crystal; symmetry; case; functional; formation energy from the elements [eV atom⁻¹]; experiment
CdI2-type RhTe2; -; no spin; r²SCAN+rVV10; -0.44; -
orthorhombic Mg5 Pd6 Si1; Cmmm, no. 65; -; r2SCAN; -0.70; -
Y4TiSi2O9F6; Cmcm; -; r²SCAN+rVV10; -3.90; -
defect chalcopyrite HgIn2Te4; I-4, no. 82; -; r2SCAN; -0.41; -
tetragonal Au1 Be2 Ti2; P4/mbm, no. 127; -; PBEsol; -0.38; -
monoclinic Ge1 O16 Sn5 Sr4; Cm, no. 8; -; r²SCANh; -2.20; -
tetragonal Be12 W1; I4/mmm, no. 139; -; r2SCAN; -0.10; -
orthorhombic Ir2 Mg1 Nd2; Immm, no. 71; -; r2SCAN; -0.68; -
Mg4(CN2)N2; Pnma; -; r2SCAN; -0.77; -
orthorhombic Cl1 S1 Sc1; Pmmn, no. 59; -; optB86b-vdW; -2.19; -
LiLaW2O8; P-1; -; HSE06; -2.57; -
tetragonal B1 Ni1 Ta4; P4/nbm, no. 125; -; r2SCAN; -0.35; -
orthorhombic K2 O1 S3 U1; Immm, no. 71; -; r2SCAN; -1.87; -
orthorhombic Hf1 Mo1 N2; Pnma, no. 62; -; r2SCAN; -1.26; -
monoclinic Hg9 Ru9 Sc17; Cm, no. 8; -; MS2; -0.56; -
monoclinic Cr7 Mg16 N24 P1; Pm, no. 6; -; r2SCAN; -0.89; -
cubic In2 O7 V2; Fd-3m, no. 227; -; r²SCAN+U; -2.16; -
ScVO3; Ibca; -; HSE06; -3.25; -
triclinic Hf1 O4 W1; P-1, no. 2; -; r2SCAN; -2.86; -
orthorhombic Cl4 Fe1 K1; Pnna, no. 52; -; r²SCAN+U+rVV10; -1.49; -
CuMg2GaSe4; Pmn21; -; r²SCAN+rVV10; -0.98; -
orthorhombic In4 Sn1 Te7; Pmn2_1, no. 31; -; r²SCAN+rVV10; -0.36; -
rhombohedral In1 O3 Sb1; R-3, no. 148; -; vdW-DF-cx; -1.27; -
rhombohedral Bi3 O6 Sm1; R-3, no. 148; -; r2SCAN; -1.81; -
hexagonal Al1 B4 Ti3; P-6m2, no. 187; -; PBEsol; -0.94; -
zinc-blende AlP; F-43m; -; r²SCAN+rVV10; -0.73; formation enthalpy = -166.5 kJ/mol (single crystal, 298 K)
orthorhombic Cs2 O4 Te1; Pnma, no. 62; -; r²SCAN+rVV10; -1.58; -
MgBeSe2; I-42d; -; HSE06; -1.13; -
orthorhombic As3 In1 Sr3; Cmce, no. 64; -; r2SCAN; -1.17; -
tetragonal Bi8 La4 Pd3; P-4m2, no. 115; -; r²SCAN+rVV10; -0.82; -
olivine-type NaGdGeO4; -; -; PBE0; -2.52; -
tetragonal Cu1 In1 Mg2 Se4; I-42m, no. 121; -; r²SCAN+rVV10; -0.97; -